Simulation summary

| formula | symmetry | case | theory | remark | result |
|---|---|---|---|---|---|
| Fe | Fm-3m | (111) surface, 5.9 Å film | revPBE | - | DOS within ~0.2 eV of E_F 1.671 states/eV per atom; spin polarization P close to the Fermi level 42.69 %; largest atomic spin magnetic moment 1.415 μB |
| Pt3Se4Te2 | No. 156 | 2D sheet, 1 ML | DFT-LDA | doubtful: it includes the strain energy of another functional's geometry | enthalpy of formation -0.36 eV atom⁻¹ |
| TiW (010) | No. 65 | 6.8 Å thick film | DFT (PBE) | - | γ_surf 2.46 J m-2 |
| In8As3PSb4 | No. 156 | - | DFT (PBEsol) | - | enthalpy of formation -0.10 eV atom⁻¹ |